Calculations on the gas-phase dissociative electron attachment e⁻ + WF5(OtBu) → WF4(OtBu)⁻ + F with PBE0-D3(BJ)//ωB97X-D3(BJ) (remark: not checked against measurements) yield a thermochemical threshold energy at 0 K of 3.42 eV.

With r²SCAN+rVV10, we obtain for Pca2₁ ZrO2 with 3.12% Pb on cation sites, compensated by vacancies on 1.56% of O sites (no applied stress, one quasirandom Zr31PbO63 supercell, single-domain homogeneous reversal by way of the T phase (P4_2/nmc)) a volume per cation site (at the transition state) of 34.22 Å³ and a calculated band gap (at the transition state) of 3.27 eV.

With scalar-relativistic PBE0, we obtain for the Na–Lu pair (neutral atoms, isolated) (lowest-lying state found, unrestricted orbitals) (remark: unlike r2SCAN's) a net number of unpaired spins (0.8 Å apart) of 2, a net number of unpaired spins (0.9 Å apart) of 2, a net number of unpaired spins (1 Å apart) of 2, a net number of unpaired spins (1.1 Å apart) of 2, a net number of unpaired spins (1.2 Å apart) of 2 and a net number of unpaired spins (1.3 Å apart) of 2.

Calculations on the gas-phase reaction ZnEt2 + NH3 → ZnEt(NH2) + C2H6 with PBE0-D3(BJ) yield a magnitude of the transition state's imaginary frequency of 1520 cm-1, a N-H distance in the transition state (breaking bond) of 1.294 Å, a Zn-C distance in the transition state (breaking bond) of 2.266 Å, a C-H distance in the transition state (forming bond) of 1.464 Å and a Zn-N distance in the transition state (forming bond) of 2.003 Å.

With RPBE, we obtain for a single Ir adatom on bare tetragonal W2N(001), of the β-Mo2N type (including any reaction with the surface) (remark: the same calculation in r2SCAN+rVV10 missed its lab check; it reacts with the surface, and a lower structure may well be missing; the surface is metastable, as it has a lower form) a binding energy against the free atom (positive if bound) of 6.55 eV.

Calculations on an N atom (in C6H19GaHfN3O2; bonded to 2 C and Hf; one of 3 alike) of the adsorbed product of the step Ga-O-H* + Hf(NMe2)4 → Ga-O-Hf(NMe2)3* + HNMe2 (earlier: GaMe3 binds at O-H and loses Me as CH4, then H2O replaces the grafted group's Me with OH, releasing CH4 (twice)) on (101) surface of α-cristobalite SiO2 with a single-silanol density of 4.9 nm⁻² (adsorbed at an areal density of 0.61/nm²) with HSE06 ΔSCF on r²SCAN+rVV10 geometries (remark: its lab check passed, but had no case like this; the product may have lower forms) yield a core-level N 1s binding energy (from the vacuum level of the adsorbate-free surface, calibrated to one measured line) of 403.34 eV.

Calculations on a Ga atom (bonded to 4 O at 1.83 to 1.94 Å) in amorphous InGaZnO4 (a-InGaZnO4) (pristine structure from quench run 5) with LAK on r²SCAN geometries (remark: such values missed their lab check; a learned potential made the glass) yield a quadrupole coupling C_Q of ⁷¹Ga of 19.5 MHz.

Calculations on a freestanding [111]-oriented nanowire, 0.61 nm in diameter, of cubic W (Im-3m) (periodic cell of 5 atoms, current parallel to the wire, at 300 K) with RPBE on rescaled r²SCAN geometries (remark: not checked against measurements) yield a ballistic conductance (Fermi level shifted by -0.2 eV) of 6.21 G₀, a ballistic conductance (Fermi level shifted by -0.1 eV) of 6.81 G₀, a ballistic conductance (Fermi level shifted by +0.1 eV) of 6.00 G₀ and a ballistic conductance (Fermi level shifted by +0.2 eV) of 5.89 G₀.